DFT results

Task: estimate the r²SCAN result for tetragonal C2 Rh1 U2 [I4/mmm].
Answer: share of the equilibrium shape on {001} 13 %

Task: estimate the r²SCAN result for orthorhombic Cu1 Ge4 Nd2 Rh3 [C222].
Answer: volume 18 Å³/atom

Task: estimate the r²SCAN result for the monoclinic Ba1 Pt2 Sc1(100) surface [P21/m].
Answer: work function 1.7 eV

Q: What does r²SCAN give for rhombohedral perovskite PrAlO3?
A: The density is 6.69 g/cm³ and the energy above competing phases is -98 meV/atom.

Q: What does G0W0 from r2SCAN give for TlAlI4 [P21/m]?
A: The calculated band gap by G0W0 is 4.73 eV.

Task: estimate the r²SCAN result for cubic Nb1 Ti1 [Pm-3m].
Answer: largest atomic moment 0.92 μB, magnetisation 0.00 T, size of the spin polarisation at Fermi level 0.0 % and lead of parallel spins over the best other order -38.4 meV per magnetic atom

Q: What does VASP (PBEsol with hybrid band edges) give for CuBr with 10^16 zinc dopant atoms per cubic centimetre, synthesized at 350 °C with the anion share set to 0.69?
A: The log10 of the holes per cm³ is 16.04 and the acceptor level is 0.238 eV.

Q: What does r2SCAN+rVV10 give for tetragonal Bi1 Ta6 [P4/nmm]?
A: The density is 15.56 g/cm³, the energy above competing phases is 22 meV/atom, the cohesive energy is 7.49 eV/atom and the states at Fermi level is 0.94 per eV per atom.

Task: estimate the RPBE result for the cubic C1 Ho1 Ru3(100) surface [Pm-3m].
Answer: adsorption energy of N by RPBE -1.50 eV

Task: estimate the r2SCAN+rVV10 result for tetragonal Cs1 P2 Pd2 [I4/mmm].
Answer: density 5.73 g/cm³, energy above competing phases 65 meV/atom, cohesive energy 3.87 eV/atom and states at Fermi level 0.43 per eV per atom

Q: What does our DFT code (r2SCAN) give for niobium-doped WS2 with a dopant concentration of 10^20.7 cm⁻³, annealed at 425 °C after growth at 925 °C, an anion share of 0.9 and a hydrogen partial pressure of 10^−3.5 bar (remark: hydrogen from H2 or its compound with the anion, whichever gives it the lower chemical potential)?
A: The log10 of the holes per cm³ is 20.70, the acceptor level is 0.110 eV and the supersaturation is -0.0432 eV.

Task: estimate the GGA-PBE result for NbNi2Pt6 [P-31m].
Answer: net magnetic moment 0.0 μB/atom